Q: What does r²SCAN+rVV10 give for a gain peak (mostly the symmetric C-H stretch of CH3 bonded to N) in the infrared difference spectrum (after less before, reacting groups only, field normal to the surface, 20 cm-1 line width) of the step SiMe3(NMe2) → SiMe3* + NMe2* on bare AlN(10-10) (0.9 nm² cell) (remark: the product may have lower forms)?
A: The harmonic wavenumber is 2916 cm-1.

Q: What does RPBE give for Ti substituting for Ni at the Σ5 (310)[001] symmetric tilt grain boundary in NiAl with the CsCl structure (0.78 nm² per solute atom) (remark: not checked against measurements)?
A: The Rice-Wang change in the work of separation per solute atom (negative if embrittling) (solute left where the cleavage finds it) is 0.62 eV.

Q: What does PBEsol give for C in bcc Nb at the Σ = 3 symmetric tilt boundary, GB plane (111), rotation axis [1-10] (0.76 nm² per solute atom) (remark: the same calculation in r2SCAN missed its lab check; a lower structure of the clean boundary exists)?
A: The segregation energy from an interstitial site in bulk Nb (negative if bound) (most stable site) is -0.57 eV.

Task: estimate the r²SCAN+rVV10 result for the removal of one surface atom as InCl3(g) on initially clean a-InGaZnO4 after O → 2 Cl exchange at 6.0 O sites per nm² (1.16 nm² surface cell) (remark: not checked against measurements; a rebuilt layer, which a real surface needn't reach; an upper bound; one patch of a glass that a learned potential made).
Answer: removal energy (at the easiest site found, with any ligands taken from the surface) 1.14 eV

Task: estimate the r2SCAN result for an In atom (with a share of the trapped electrons; neighbours O at 2.18, 2.22, 2.24, 2.32 and 2.36 Å; nearest metal In at 2.90 Å; 6.36 Å from the defect) at interstitial H (charge -1; as a hydroxyl; nearest metals In at 2.7 Å, In at 2.9 Å, In at 2.9 Å, In at 3.0 Å and In at 3.2 Å) in glassy In2O3 (remark: not checked against measurements; a learned potential made the glass; the structure isn't a minimum in HSE06; it may ionize in a larger cell; metals trap two of the electrons, and in HSE06 such forms are almost never as stable as charge +1; includes a lasting rearrangement of the glass; without the cell's charged background, about 0.2 eV higher per unit of positive charge; with the core hole its sign may differ).
Answer: initial-state In 1s binding-energy shift (relative to its element's mean in the defect-free film) 0.35 eV and initial-state In 1s binding-energy shift (relative to the same atom without the defect) 0.57 eV

Q: What does r²SCAN+rVV10 give for the reaction Si-N + HF → Si-F + H-N of one molecule with one Si-N bond in amorphous Si4O5N2 (at one 1.84 Å bond picked for a low product, with the attacked Si bonded to 3 O and 1 N, and the leaving N to 3 Si at angles of 110° and 142° to the bond) (remark: a learned potential made the glass)?
A: The zero-point correction to the energy of the molecule beside the bond before it reacts (relative to the free gas and the empty glass) is 0.08 eV and the zero-point correction to the reaction energy (from the free gas and the empty glass) is 0.15 eV.

Q: What does r2SCAN give for Si at the Σ11 (113)[1-10] symmetric tilt grain boundary in fcc Rh (one solute atom per 0.84 nm²) (remark: not checked against measurements)?
A: The free-surface segregation energy from a substitutional site in bulk Rh (negative if bound) (solute left where the cleavage finds it) is -0.84 eV.

Task: estimate the r²SCAN with HSE06 band edges result for a sulfur atom occupying a phosphorus lattice site in zinc-blende aluminum monophosphide (F-43m) (each chemical potential set to the energy per atom of the pure element) (remark: not checked against measurements).
Answer: formation energy with Fermi level in mid gap -0.77 eV and most stable charge with Fermi level in mid gap 1 e

Task: estimate the HSE06 ΔSCF on r²SCAN geometries result for a Ga atom (with a share of the trapped electrons; neighbours O at 1.88, 1.92 and 1.93 Å; nearest metal Ga at 2.57 Å; 1.58 Å from the defect) at an O vacancy (charge 0; the missing O was bonded to 3 Ga; nearest metals Ga at 1.6 Å, Ga at 1.7 Å, Ga at 2.4 Å, Ga at 2.8 Å and Zn at 3.1 Å) in amorphous gallium zinc oxide with an atomic Ga:Zn ratio of 2:1 (remark: not checked against measurements; a learned potential made the glass; includes a lasting rearrangement of the glass).
Answer: core-level Ga 2p binding-energy shift (relative to its element's mean in the defect-free film) -1.27 eV

Q: What does HSE06 ΔSCF on r²SCAN+rVV10 geometries give for an O atom (bonded to H and C; donating an H bond to N) of intact adsorbed acetic acid on clean GaN(10-10) slab (1.01 nm⁻² coverage) (remark: its lab check passed, but had no case like this; at best metastable, as a reacted form is lower)?
A: The core-level O 1s binding energy (from the vacuum level of the adsorbate-free surface, calibrated to one measured line) is 536.39 eV.

Q: What does r2SCAN give for an O atom (neighbours Zn at 1.87 Å (which has 3 O), Ga at 1.88 Å (5 O), Zn at 2.09 Å (4 O), In at 2.36 Å (6 O); 2.41 Å from the defect) at an O vacancy (charge +2; the missing O was bonded to 1 Ga and 3 Zn; nearest metals Zn at 2.2 Å, Zn at 2.4 Å, Ga at 2.7 Å, Zn at 2.9 Å and In at 3.5 Å) in amorphous multicomponent oxide with In, Ga and Zn cations in a mole ratio of 1:2:1 (remark: such values missed their lab check; a learned potential made the glass; the sign means little, as η is near 1)?
A: The quadrupole coupling C_Q of ¹⁷O is -3.25 MHz and the field-gradient asymmetry η is 0.88.

Q: What does optB88-vdW//rev-vdW-DF2 give for the surface reaction SiH4_ads + Cl_ads → SiH3_ads + HCl_ads on Si-terminated Mo3Si(110) (remark: not checked against measurements)?
A: The reaction energy (each species adsorbed separately) is 1.08 eV.

Task: estimate the ωB97M-V/SMD//B3LYP-D4 result for the aqueous cleavage of the B-O bond of [B(OH)F2-OSiH3]⁻ (a cluster model of borosilicate glass) by water (helped by H3PO4) (3 further explicit waters, etchant at 1 mol/L, dissociative path) (remark: this method missed its lab check; no saddle was found, so a constrained structure stands in for it; in ωB97M-V/SMD it lies below a neighboring minimum, so is no barrier from that side).
Answer: Gibbs energy of the second transition state relative to the separated reactants (B-O forms, 25 °C) 55.4 kJ/mol

Task: estimate the HSE06 (partly with r²SCAN force constants) + T-matrix and Boltzmann transport result for an arsenic atom occupying a tin lattice site in rutile tin(IV) oxide (P42/mnm) (defects of charge +1 at 1×10²⁰ cm⁻³, no scattering by free electrons or holes, mean over crystal directions) (remark: the same calculation in r2SCAN missed its lab check on dopants that give free carriers).
Answer: lattice thermal conductivity at 300 K (with only the defect's mass change) 45.1 W/(m K)

Task: estimate the r²SCAN+rVV10 result for SiMe3(OMe) adsorbed on amorphous SiO2 with 2.1 OSiMe3 and 2.1 OH per nm² (molecular adsorption, coverage 0.69 nm⁻²) (remark: not checked against measurements; one small patch, and a learned potential made the glass).
Answer: adsorption energy (negative if bound) -0.78 eV

Q: What does PBE0-D3(BJ)//ωB97X-D3(BJ) give for the gas-phase dissociative electron attachment e⁻ + GeF4(OMe2) → GeF4⁻ + Me2O (remark: not checked against measurements)?
A: The thermochemical threshold energy at 0 K is -1.10 eV.

Q: What does RPBE-D3//r²SCAN+rVV10 give for HNMe2 adsorbed on amorphous Si3N4 with 4.3 NH2 and 4.3 NH per nm² (molecular adsorption, coverage 0.86 nm⁻²) (remark: not checked against measurements; one small patch, and a learned potential made the glass; the surface is metastable, as it has a lower form)?
A: The adsorption energy (negative if bound) is -0.75 eV.

Task: estimate the PBEsol on HSE06 geometries result for a nitrogen atom occupying an oxygen lattice site paired with a hydrogen interstitial in monoclinic zirconium(IV) oxide (P21/c) (charge -1, spin 1/2, on the O site with 3 Zr at a mean 2.09 Å, about C1 symmetry, nucleus: Zr with 7 O at 2.03 to 2.28 Å, 3.35 Å from the atom with the most spin) (remark: hardly checked against measurements for such a metal; this charge is never the stable one; much of the isotropic part may be the PAW potential's error; the isotropic part is numerically unsure by about 3 MHz; the orbital term is left out, and may be large; the isotropic part lacks core polarization).
Answer: isotropic ⁹¹Zr hyperfine coupling a 7.78 MHz

Q: What does r²SCAN+rVV10 give for an arsenic interstitial in h-boron nitride (remark: the spin is unsure; a lower state may be missing)?
A: The local moment on the As atom (charge +2, in its PAW sphere) is 0.41 μB, the local moment on the As atom (charge +1, in its PAW sphere) is 0.79 μB, the local moment on the As atom (charge 0, in its PAW sphere) is 0.37 μB and the local moment on the As atom (charge -2, in its PAW sphere) is 0.22 μB.

Task: estimate the PBE0-D3(BJ) result for the gas-phase reaction Ge(OtBu)4 + NH3 → Ge(NH2)(OtBu)3 + tBuOH.
Answer: magnitude of the transition state's imaginary frequency 924 cm-1, N-H distance in the transition state (breaking bond) 1.187 Å, Ge-O distance in the transition state (breaking bond) 2.121 Å, O-H distance in the transition state (forming bond) 1.300 Å and Ge-N distance in the transition state (forming bond) 1.970 Å

Q: What does HSE06 on r²SCAN+rVV10 geometries give for gallium-doped zinc blende Zn0.67Mg0.33O, 12.5% of cation sites, with vacancy compensation on 6.25% of cation sites (no applied stress, one SQS realization with cell contents Zn23Mg16Ga6O48) (remark: this method missed its lab check)?
A: The calculated band gap (counting any defect levels) is 2.8 eV.

Task: estimate the transition-state theory on HSE06-D3(BJ)//r²SCAN+rVV10 result for the reaction AsH2C(CH3)3(g) → AsHC(CH3)3* + H* (dissociative adsorption) at the two atoms of one dimer (bare Si and bare Si) on clean Si(001) 2×1 (2.36 nm² surface cell) (remark: r2SCAN+rVV10 missed its lab check on barriers).
Answer: log10 of the rate constant of crossing the barrier in s⁻¹ (from the adsorbed state, 400 °C) 8.6, log10 of the rate constant of crossing the barrier in s⁻¹ (from the adsorbed state, 600 °C) 9.6, log10 of the rate constant of crossing the barrier in s⁻¹ (from the adsorbed state, 800 °C) 10.3 and log10 of the rate constant of crossing the barrier in s⁻¹ (from the adsorbed state, 1000 °C) 10.7

Task: estimate the PBE0-D3(BJ)//ωB97X-D3(BJ) result for the gas-phase ion-pair formation e⁻ + RuF2Cl2 → RuFCl2⁺ + F⁻ + e⁻ (remark: not checked against measurements; a ground state's spin is unsure).
Answer: thermochemical threshold energy at 0 K 9.69 eV

Task: estimate the HSE06 result for a copper atom occupying a scandium lattice site in cubic scandium sesquioxide (8a site, CN = 6 (O), d_avg = 2.12 Å) (remark: less sure for a partly filled d or f shell; the host's gap may be too narrow; this method missed its lab check).
Answer: transition level above valence band (0/-1) 1.77 eV, transition level below conduction band (0/-1) 3.94 eV, transition level above valence band (-1/-2) 3.92 eV and transition level below conduction band (-1/-2) 1.79 eV

Q: What does r²SCAN+rVV10 give for ZrO2 in the tetragonal P42/nmc phase with 6.25% germanium substitution on the cation sublattice (in-plane cell vectors of the polar phase's (111) plane scaled by 0% biaxial strain, own orientation of lowest energy, one special quasi-random Zr30Ge2O64 cell) (remark: this method missed its lab check)?
A: The mean static permittivity (at fixed strain) is 39.5, the static permittivity normal to the film (at fixed strain, with its fourfold axis at about 55° to the film's normal) is 40.3, the lowest principal static permittivity (at fixed strain) is 19.1, the middle principal static permittivity (at fixed strain) is 47.8 and the highest principal static permittivity (at fixed strain) is 51.5.

Task: estimate the HSE06 result for an oxygen vacancy defect paired with an oxygen vacancy defect in o-hafnium(IV) oxide (Pca21) (charge -1, spin 1/2, on the O site with 4 Hf at a mean 2.18 Å and the O site with 4 Hf at a mean 2.18 Å, about C1 symmetry, nucleus: Hf with 6 O at 2.04 to 2.23 Å, 3.84 Å from the atom with the most spin) (remark: hardly checked against measurements for such a metal; this charge is never the stable one; the electron may be partly the host's own; the orbital term is left out, and may be large; the isotropic part lacks core polarization).
Answer: principal ¹⁷⁷Hf hyperfine value (smallest in size) 59.0 MHz, principal ¹⁷⁷Hf hyperfine value (middle in size) 61.9 MHz and principal ¹⁷⁷Hf hyperfine value (largest in size) 77.0 MHz

Q: What does r²SCAN-D4//PBE0-D3(BJ) give for the gas-phase reaction AlBr3(py) → AlBr3 + pyridine (py: pyridine) (remark: this method missed its lab check)?
A: The bond dissociation enthalpy at 298 K is 164.7 kJ/mol.

Q: What does HSE06 + Boltzmann transport with a constant mean free path give for LuAu3 (Pmmn) (structure optimized with r2SCAN, axes chosen so that b > c > a) (remark: not checked against measurements)?
A: The transverse orbital magnetoresistance Δρ/ρ (averaged over three axes, with field times mean free path at 100 T nm) is 2.9 %, the transverse orbital magnetoresistance Δρ/ρ (averaged over three axes, with field times mean free path at 1000 T nm) is 63 %, the longitudinal orbital magnetoresistance Δρ/ρ (averaged over three axes, with field times mean free path at 100 T nm) is 1.3 % and the longitudinal orbital magnetoresistance Δρ/ρ (averaged over three axes, with field times mean free path at 1000 T nm) is 18 %.

Task: estimate the RPBE on r²SCAN+rVV10 geometries result for one Cu atom on a perfect, vacancy-free 1H-MoS2 ML sheet (freestanding) (remark: not checked against measurements).
Answer: barrier to pass through the sheet from where it lands 4.48 eV

Task: estimate the DD-RSH-CAM result for an arsenic atom occupying a lead lattice site in macedonite (lead(II) titanate) (remark: a lower state may be missing; this method missed its lab check).
Answer: transition level above valence band (+1/0) 2.81 eV and transition level below conduction band (+1/0) 1.07 eV

Task: estimate the rev-vdW-DF2 result for Cu(111) with adsorbed CH2CHCH.
Answer: net Bader charge on the adsorbate -0.58 e, work function change on adsorption (one adsorbate per 0.9 nm²) -0.57 eV and highest harmonic wavenumber of the adsorbate 3020 cm-1

Task: estimate the a collision-limit estimate on CCSD(T)//PBE0-D3(BJ) result for the gas-phase reaction AlMe2Cl → AlMe2 + Cl (remark: not checked against measurements).
Answer: log10 of an upper bound on the high-pressure rate constant in s⁻¹ (200 °C) -39.6, log10 of an upper bound on the high-pressure rate constant in s⁻¹ (300 °C) -29.8 and log10 of an upper bound on the high-pressure rate constant in s⁻¹ (400 °C) -23.0